formula; case; functional; remark; result
adsorbate-free θ-phase TaN(0001) with Ta as the top layer; ordered monolayer of the thiol C4H10S (R-SH → RS* + ½ H2, R = butyl), 4.48 molecules/nm², 1 per cell; r²SCAN+rVV10 on rev-vdW-DF2 geometries; "not checked against measurements; the uncoated surface has a lower, rebuilt form"; grafting energy per molecule from the vapour onto the ungrafted surface (favourable when negative) -3.48 eV
O vacancy with added 2 F near the interface of HfO2/SiO2 on Si(001) (model 2); 0.0 Å inside the Si from interface 1, where its top (001) surface meets SiO₂; r2SCAN; "one site in one model; shallow levels aren't counted"; charge state stable for all Fermi levels in the Si band gap 0.00 e
P42/nmc HfO₂ containing 3.12 cation% Mg, compensating O vacancies on 1.56% and further uncompensated O vacancies on 3.12% of the O sites; fully relaxed, single Hf₃₁MgO₆₁ SQS; r²SCAN+rVV10; "this method missed its lab check; the tetragonal cell is distorted, and is tetragonal only on average; the cell is held, and may deform if free; linear only in small fields; functionals disagree widely; the atoms moved further after the cell was relaxed, which leaves some stress"; "average clamped static dielectric constant 35.3; smallest eigenvalue of the static εr tensor at zero strain change 18.9; intermediate principal low-frequency dielectric constant at constant strain, ionic plus electronic 33.2; maximum principal value of the clamped static dielectric tensor (constant strain) 53.9"
Ge(100)-(2×1), with one I on each dimer atom; etch step (*Ge)2(*GeI)GeI + HCl(g) → (*Ge)2GeICl + *GeHI (HCl breaking the Ge-Ge dimer bond), 1.28 nm² cell; HSE06-D3(BJ)//r²SCAN+rVV10; its k-points omit Γ, so the gap may be too wide; "calculated energy gap Eg of the thin slab with its surface states prior to the reaction 1.51 eV; energy of the highest occupied state of the initial slab, referenced to vacuum -5.81 eV; vacuum-referenced lowest unoccupied eigenvalue of the slab prior to the step -4.30 eV; calculated electronic band gap of the thin slab in the transition structure, with surface states included 1.29 eV; calculated HOMO–LUMO gap of the thin slab with the reaction products adsorbed, including surface states 1.48 eV"
silicon; (S_Si + S_Si) complex, minimum-energy configuration at every charge state; DD-r²SCAN; -; "transition level ε(+/2+) measured from the VBM 0.69 eV; pressure coefficient of ε(+2/+1) − EV -8 meV/GPa; pressure coefficient of the depth of the (+2/+1) charge transition level below the conduction band edge -9 meV/GPa"
gallium nitride; (Sn_Ga + Ca_Ga) complex, charge +1, spin 1/2, about C1 symmetry, nucleus: Ga with 4 N at 1.92 to 1.99 Å, 1.99 Å from the atom with the most spin; HSE06; the isotropic part lacks core polarization; "⁶⁹Ga A-tensor eigenvalue of least magnitude -75.9 MHz; middle principal value of A(⁶⁹Ga) by magnitude -79.4 MHz; principal value of A(⁶⁹Ga) with the greatest magnitude -83.9 MHz"
the second transition state in the aqueous cleavage of the Si-O bond of Si(OH)3-OSiH3 (a cluster model of SiO2) by acid hydrolysis with H3O⁺; "4 further explicit waters, etchant at 1 mol/L, associative path; at this point: H transfer"; B3LYP-D4/C-PCM; -; "silicon–oxygen separation along the bond to the leaving group 1.817 Å; absolute value of the imaginary frequency 346 cm^-1"
protonolysis reaction Ti(CH₃O)₂I₂(g) + CH₃OH(g) → Ti(CH₃O)₃I(g) + HI(g); -; PBE0-D3(BJ)//ωB97X-D3(BJ); the same calculation in ωB97M-V missed its lab check on transition metals' reaction enthalpies; H(products) − H(reactants) at 298 K 8.8 kJ mol⁻¹